Computed values

According to DFT (PBEsol), V_Zr^× (next to 3 Si and 4 Zn) in Zr2ZnSi [Amm2] (28-atom cell) has an average DOS within approximately ±0.4 eV of the Fermi level of 0.716 states/eV per atom.
At the vdW-DF-cx level, the (100) surface of Y5Bi4Se [I4/m] (14.5 Å film) shows a vacuum work function of 3.40 eV.
According to HSE06 hybrid DFT, Ag8In2Sn [C2/m] has a computed VBM–CBM gap of 0.00 eV.
At the DFT (PBEsol) level, V_W^× (next to 3 Mo, 3 Ta and 2 W) in Ta4W3Mo4 [C2/m] (44-atom cell, from the pure elements) shows an E_f of 4.14 eV.
At the r2SCAN meta-GGA level, V_Ir^× in IrCo2Ni [I-4m2] (32-atom cell) shows an average DOS within approximately ±0.4 eV of the Fermi level of 0.830 states/eV per atom, a spin polarization near the Fermi level of -51.94 %, a net μ_spin per cell of 43.88 μ_B and a largest atomic spin magnetic moment of 2.138 μ_B.
According to HISS+SOC, RbGaF3 [P-1] has a computed VBM–CBM gap of 6.85 eV.
According to MACE-MPA-0 (machine-learned potential), Li_i^× in Zr3GeO8 [I-42m] (24-atom cell, from the pure elements) has an E_f of -0.37 eV.
At the r2SCAN+SOC level, Ta11Nb [Cmmm] shows an average DOS within approximately ±0.4 eV of the Fermi level of 1.297 states/eV per atom.
At the DFT (PBEsol) level, Lu_Sc in Sc3Ir2Ga3 [P31m] (1 in 9) shows an average DOS within approximately ±0.4 eV of the Fermi level of 0.601 states/eV per atom.
At the r2SCAN meta-GGA level, the (11-20) surface of Hf2InC [R3m] (6.6 Å film) shows an average DOS within approximately ±0.2 eV of the Fermi level of 0.719 states/eV per atom.
At the DFT (PBEsol) level, a neutral Ba-on-In antisite in BaIn2S2Se2 [Cccm] (28-atom cell) (remark: doubtful) shows a net μ_spin per cell of 0.223 μ_B and a largest atomic spin magnetic moment of 0.047 μ_B.
According to HSE06 hybrid DFT, the Rb2VF2Cl4(110) surface [C2/m] (16.8 Å film) has a computed VBM–CBM gap of 3.13 eV.
According to r2SCAN meta-GGA, the Pb5CdS6(10-10) surface [P-3m1] (10.7 Å film) has a computed VBM–CBM gap of 1.13 eV.
According to HISS, the Mn6FeCo5(001) surface [Immm] (5.9 Å film) has a computed VBM–CBM gap of 0.00 eV.
According to r2SCAN+SOC, the (100) surface of LaPdGeP [P4/nmm] (10.4 Å film) has an average DOS within approximately ±0.2 eV of the Fermi level of 0.567 states/eV per atom.
At the HISS level, a (10-10) film of Cu7Zn2 (about 12 Å thick) shows an average DOS within approximately ±0.2 eV of the Fermi level of 0.226 states/eV per atom.
According to r2SCAN+rVV10, Au_i^× in Pd6AuSn12 [R-3] (38-atom cell) (remark: doubtful) has an average DOS within approximately ±0.4 eV of the Fermi level of 0.422 states/eV per atom.
According to DFT (PBEsol), P_O in MoO2 [Fm-3m] (1 in 32) (remark: doubtful: the cell isn't fully relaxed) has a net μ_spin per cell of 15 μ_B and a largest atomic spin magnetic moment of 1.241 μ_B.
According to PBEsol+D3(BJ), Ca3Ga4Al2 [C2/m] (remark: doubtful: it includes the strain energy of another functional's geometry) has a ΔHf of -0.46 eV per atom.
According to DFT (PBEsol), Pb substituting for Al in Fe4CoAl2 [R-3m] (1 in 8) has an average DOS within approximately ±0.4 eV of the Fermi level of 0.883 states/eV per atom, a spin polarization near the Fermi level of 3.76 %, a net μ_spin per cell of 32.23 μ_B and a largest atomic spin magnetic moment of 2.221 μ_B.
At the HSE06 hybrid DFT level, Co_Fe (12-fold site) in epsilon-Fe5Al8 (1 in 10) (remark: doubtful: it includes the strain energy of another functional's geometry) shows an energy of substitution of -0.45 eV.
According to r2SCAN meta-GGA, the CaAg2TeSe4(110) surface [Imma] (8.5 Å film) has an E_vac − E_CBM of 4.67 eV.
At the vdW-DF-C09 level, V_La^× (next to 6 Te) in La3Te2S [P-3m1] (24-atom cell, from the pure elements) (remark: doubtful: it includes the strain energy of another functional's geometry) shows an E_f of 1.74 eV.
According to DFT (PBEsol), the La3Ga2Ge4(010) surface [C2/m] (8.5 Å film) has a surface formation energy of 0.86 J/m².